interstitial O near the interface of amorphous Al2O3 on amorphous InGaZnO4 (2.3 Å into the amorphous InGaZnO4 from interface 1, bonded to 2 O at charge +2, bonded to 2 Ga + 1 Zn at charge -2) was studied in HSE06 (remark: one site in one model; this method missed its lab check), where its Fermi-contact term A_iso for O-17, atom of highest spin density, q = +1 equals -54.7 MHz.
an In vacancy with added H near the interface of amorphous Al2O3 on amorphous In3GaZn2O8 (2.3 Å into the amorphous In3GaZn2O8 from interface 1) was studied in HSE06 (remark: one site in one model; the passivant doesn't stay bonded at the defect; this method missed its lab check), where its Fermi-contact term A_iso for O-17, atom of highest spin density, q = +1 equals -58.2 MHz.
O vacancy with added S near the amorphous SiO₂/amorphous InGaZnO₄ interface (model 2) (distance from interface 1 into the amorphous InGaZnO₄: 6.6 Å) was studied in HSE06 (remark: one site in one model; this method missed its lab check), where its Fermi-contact term A_iso for O-17, atom of highest spin density, q = +1 equals -81.4 MHz.
Within HSE06, an O DB back-bonded to one Ge near GeO₂/Ge(001), structure model 2 (distance from interface 2 into the amorphous GeO₂: 4.3 Å) (remark: one site in one model; this method missed its lab check) is found to have a Fermi-contact term A_iso for O-17, atom of highest spin density, q = 0 of -40.7 MHz.
Within HSE06, an O vacancy with added Cl near the interface of orthorhombic Hf0.5Zr0.5O2(100) on amorphous SiO2 (0.3 Å into the orthorhombic Hf0.5Zr0.5O2 from interface 1) (remark: one site in one model; this method missed its lab check) is found to have a Fermi-contact term A_iso for O-17, atom of highest spin density, q = +2 of -122.8 MHz.
Within HSE06, O_i near the a-Al₂O₃/a-InGaZn₄O₇ interface (in amorphous Al₂O₃, 1.4 Å from interface 2, coordinated by 2 Al and 1 In in charge state +1 and by 2 Al and 1 In in charge state -2) (remark: one site in one model; the defect moves or rebonds away from this site; this method missed its lab check) is found to have a Fermi-contact term A_iso for O-17, atom of highest spin density, q = +1 of -55.2 MHz.